Simulation summary

[Hartree-Fock] carbon dioxide (Pa-3, No. 205), P = 2 GPa: calculated minimum vertical band gap = 17.35 eV
[rVV10] anhydrous magnesium chloride (Fm-3m, No. 225): calculated minimum vertical band gap = 3.650 eV; vs observed: MgCl2 (R-3m): band gap = 9.2 eV
[HSE06 hybrid DFT] SnSb4Te7 (P-3m1): calculated minimum vertical band gap = 0.431 eV
[HSE06+D3(BJ)] C8H7BrO2 (P-1, No. 2), P = 2 GPa: calculated minimum vertical band gap = 3.250 eV
[rVV10] C4H12CdI2N4Se4 (Fdd2, No. 43): calculated minimum vertical band gap = 1.947 eV
[HSE06 hybrid DFT] AlSe2 (P1, No. 1), fixed GaSe2 cell: calculated minimum vertical band gap = 2.098 eV, GH = 12.07 GPa, Young's modulus E in the Hill approximation = 29.34 GPa, Poisson's ratio from the Hill-averaged bulk and shear moduli = 0.215, polycrystalline longitudinal elastic wave velocity vl = 2.948 km s⁻¹, polycrystalline shear wave velocity = 1.775 km s⁻¹
[DD-RSH-CAM] thortveitite-type indium pyrosilicate, (010) biaxial strain, ε = -1.5%: calculated minimum vertical band gap = 6.681 eV
[r2SCANh] Y2ZnSnO6 (C2/m, No. 12), fixed Y2ZnPtO6 cell: calculated minimum vertical band gap = 4.523 eV
[HSE06 hybrid DFT] antifluorite rubidium(I) oxide: calculated minimum vertical band gap = 3.296 eV
[HSE06 hybrid DFT] Pb3ZnSSe3 (Cm, No. 8), fixed Pb3CdSSe3 cell: calculated minimum vertical band gap = 1.231 eV, GH = 15.36 GPa, Young's modulus E in the Hill approximation = 35.35 GPa, Poisson's ratio from the Hill-averaged bulk and shear moduli = 0.151, polycrystalline longitudinal elastic wave velocity vl = 2.257 km s⁻¹, polycrystalline shear wave velocity = 1.447 km s⁻¹
[r2SCAN+D3(BJ)] CdClI (P21/m, No. 11): calculated minimum vertical band gap = 2.997 eV
[HSE06 hybrid DFT] ordered Hg0.25Zn0.75S0.25Te0.75 (R3m, No. 160), (0001) biaxial strain, ε = -0.75%: calculated minimum vertical band gap = 0.510 eV